YAl$_3$N$_4$ [Cm], Pd$_{Y}$ defect, ordered alloy / DFT-HSE06 / d$_{NN}$(Pd–N) at q = +3 1.81 Å / Pd off-site displacement, q = +3 0.65 Å / d$_{NN}$(Pd–N) at q = +1 1.97 Å / Pd off-site displacement, q = +1 0.12 Å / d$_{NN}$(Pd–N) at q = 0 2.05 Å / Pd off-site displacement, q = 0 0.07 Å